{"compound": "aqueous-phase reaction between HF and Si(OH)3(SiH(SiH3)2) producing SiF(OH)3 and SiH2(SiH3)2", "system": "solutes in molecular (undissociated) form, 1 M in pure water, implicit solvation only", "method": "DLPNO-CCSD(T)/CBS//B3LYP-D4 plus ωB97M-V/SMD solvation", "remark": "checked against only a few measurements; the continuum hydrates HF too weakly", "Gibbs free energy change for the reaction at 25 °C [kJ/mol]": -152.5}
{"compound": "process SiHF(SiH3)2 + HOCl → HCl + SiF(OH)(SiH3)2 in the aqueous phase", "system": "solutes in molecular (undissociated) form, 1 M in pure water, implicit solvation only", "method": "LC-ωPBE-D3(BJ)/SMD//B3LYP-D4", "remark": "checked against only a few measurements", "Gibbs free energy change for the reaction at 25 °C [kJ/mol]": -352.1}
{"compound": "process H2O2 + TiF3(NH2) → NH3 + TiF3(OOH) in the aqueous phase", "system": "solutes in molecular (undissociated) form, 1 M in pure water, implicit solvation only", "method": "PBE0-D3(BJ)/SMD//B3LYP-D4", "remark": "checked against only a few measurements", "Gibbs free energy change for the reaction at 25 °C [kJ/mol]": -50.0}
{"compound": "the aqueous reaction H2O2 + Sc(OH)2(OScF(OH)(H2O))(H2O) → ScF(OH)(OOH)(H2O) + Sc(OH)3(H2O)", "system": "undissociated molecules at 1 mol/L in pure water, no explicit solvent", "method": "LC-ωPBE-D3(BJ)/SMD//B3LYP-D4", "remark": "checked against only a few measurements", "Gibbs free energy change for the reaction at 25 °C [kJ/mol]": 28.9}
{"compound": "aqueous reaction HF + H5FO9Si6 (SMILES F[Si]12O[SiH]3O[SiH]4O[SiH](O3)O[SiH](O[SiH](O4)O1)O2) → H6F2O9Si6 (SMILES O[SiH]1O[SiH]2O[SiH](O1)O[SiH]1O[SiH](O2)O[Si](F)(F)O1)", "system": "solutes in molecular (undissociated) form, 1 M in pure water, implicit solvation only", "method": "LC-ωPBE-D3(BJ)/SMD//B3LYP-D4", "remark": "checked against only a few measurements; the continuum hydrates HF too weakly", "Gibbs free energy change for the reaction at 25 °C [kJ/mol]": -7.9}
{"compound": "process Si(OH)2(NH2)(NHSiH3) + H2O2 → SiH3(NH2) + Si(OH)2(NH2)(OOH) in the aqueous phase", "system": "solutes in molecular (undissociated) form, 1 M in pure water, implicit solvation only", "method": "r2SCAN-D4/SMD//B3LYP-D4", "remark": "checked against only a few measurements", "Gibbs free energy change for the reaction at 25 °C [kJ/mol]": -23.7}
{"compound": "the aqueous reaction HOOCCOOH + Zr(OH)3(OZr(OH)3) → Zr(OH)3(OC(O)(C(O)(OH))) + Zr(OH)4", "system": "undissociated molecules at 1 mol/L in pure water, no explicit solvent", "method": "LC-ωPBE-D3(BJ)/SMD//B3LYP-D4", "remark": "checked against only a few measurements", "Gibbs free energy change for the reaction at 25 °C [kJ/mol]": -6.5}
{"compound": "aqueous reaction NH2OH + H16Si10 (SMILES [SiH2]1[SiH]2[SiH2][SiH]3[SiH2][SiH]1[SiH2][SiH]([SiH2]2)[SiH2]3) → H17NOSi10 (SMILES NO[Si]12[SiH2][SiH]3[SiH2][SiH]([SiH2][SiH]([SiH2]3)[SiH2]1)[SiH2]2) + H2", "system": "solutes in molecular (undissociated) form, 1 M in pure water, implicit solvation only", "method": "ωB97M-V/SMD//B3LYP-D4", "remark": "checked against only a few measurements", "Gibbs free energy change for the reaction at 25 °C [kJ/mol]": -30.6, "reaction electronic energy [kJ/mol]": -30.0}
{"compound": "the aqueous reaction HOCl + H16Si10 (SMILES [SiH2]1[SiH]2[SiH2][SiH]3[SiH2][SiH]1[SiH2][SiH]([SiH2]2)[SiH2]3) → HCl + H16OSi10 (SMILES O[SiH]1[SiH]2[SiH2][SiH]3[SiH2][SiH]([SiH2]2)[SiH2][SiH]1[SiH2]3)", "system": "undissociated molecules at 1 mol/L in pure water, no explicit solvent", "method": "DLPNO-CCSD(T)/CBS//B3LYP-D4 plus ωB97M-V/SMD solvation", "remark": "checked against only a few measurements", "Gibbs free energy change for the reaction at 25 °C [kJ/mol]": -320.9}
{"compound": "reaction H2O + Al(OH)2(NHAlF2(H2O))(H2O) → Al(OH)2(NH2)(H2O) + AlF2(OH)(H2O) in water", "system": "solutes in molecular (undissociated) form, 1 M in pure water, implicit solvation only", "method": "DLPNO-CCSD(T)/CBS//B3LYP-D4 plus ωB97M-V/SMD solvation", "remark": "checked against only a few measurements", "Gibbs free energy change for the reaction at 25 °C [kJ/mol]": -34.5}
{"compound": "the aqueous reaction Si(CH3)2(OSiH3)(CH2CH3) + HF → SiF(CH3)2(CH2CH3) + SiH3(OH)", "system": "undissociated molecules at 1 mol/L in pure water, no explicit solvent", "method": "ωB97M-V/SMD//B3LYP-D4", "remark": "checked against only a few measurements; the continuum hydrates HF too weakly", "Gibbs free energy change for the reaction at 25 °C [kJ/mol]": -35.5, "reaction electronic energy [kJ/mol]": -29.7}
{"compound": "process SiH2(CH3)2 + H2O → SiH(OH)(CH3)2 + H2 in the aqueous phase", "system": "solutes in molecular (undissociated) form, 1 M in pure water, implicit solvation only", "method": "ωB97M-V/SMD//B3LYP-D4", "remark": "checked against only a few measurements", "Gibbs free energy change for the reaction at 25 °C [kJ/mol]": -73.4, "reaction electronic energy [kJ/mol]": -60.0}
{"compound": "process SiF3(SiH2PH2) + H2O → SiF3(OH) + SiH3(PH2) in the aqueous phase", "system": "solutes in molecular (undissociated) form, 1 M in pure water, implicit solvation only", "method": "r2SCAN-D4/SMD//B3LYP-D4", "remark": "checked against only a few measurements", "Gibbs free energy change for the reaction at 25 °C [kJ/mol]": -116.1}